Simulation summary

Task: estimate the r²SCAN result for CsAu3Si2 (P6/mmm).
Answer: bulk modulus 71 GPa

Q: What does r²SCAN give for rhombohedral B36Sc8Ti9W (R-3m)?
A: The formation energy is -1.00 eV per atom.

Q: What does r²SCAN give for BaTi4O9 (Pmmn)?
A: The density is 4.50 g/cm³, the energy above competing phases is 9 meV/atom and the cohesive energy is 6.67 eV/atom.
When it is measured, the density is 4.6 g/cm³ (given as specific gravity).

Task: estimate the r²SCAN result for orthorhombic IrLi3O4 (Cmmm).
Answer: formation energy -1.65 eV per atom

Task: estimate the r2SCAN+rVV10 result for tetragonal Hf3Te2 (I4/mmm).
Answer: volume 24.8 Å³ per atom

Task: estimate the r2SCAN+rVV10, against HSE06's band edges result for H_i in monoclinic Bi2Se3 (C2/m).
Answer: formation energy of interstitial H⁺ at the valence-band top 0.14 eV

Q: What does r²SCAN give for Ba4In2Te2S5 (P4/mbm)?
A: The net magnetic moment is 0.00 μB per atom.

Q: What does r²SCAN give for a (01-1)-oriented triclinic As16Be7Ge8Os surface (P1)?
A: The surface energy is 0.76 J/m².

Task: estimate the r²SCAN result for interstitial N in Pt3Ge2 (Pnma).
Answer: binding energy of one added N atom -2.09 eV, volume that one added N atom takes up 10.9 Å³ and change of the cell's net moment with one N atom added 0.00 μB

Task: estimate the r2SCAN+rVV10 result for trigonal AuCoSn2 (P-3m1).
Answer: bulk modulus 109 GPa

Task: estimate the r²SCAN result for orthorhombic GeSi7Ti4 (I2_12_12_1).
Answer: shear modulus 119 GPa and Young's modulus 281 GPa

Task: estimate the r²SCAN result for PrTiSbO6 (P312).
Answer: density 5.58 g/cm³ and energy above competing phases -3 meV/atom

Q: What does r²SCAN give for Gd15LuBi16O48 (R3)?
A: The density is 8.72 g/cm³, the energy above competing phases is 83 meV/atom and the cohesive energy is 5.42 eV/atom.

Task: estimate the r2SCAN+rVV10 result for rhombohedral AsCuGeS (R3m).
Answer: density 5.10 g/cm³, energy above competing phases -18 meV/atom and cohesive energy 3.84 eV/atom

Q: What does r²SCAN give for YMg2Ga4 (C2/c)?
A: The formation energy is -0.39 eV per atom.

Task: estimate the HSE result for tetragonal AgAl3As2Se2 (P-4m2).
Answer: calculated least direct gap 2.06 eV, calculated band gap with spin-orbit coupling 1.99 eV, density 4.31 g/cm³ and energy above competing phases 18 meV/atom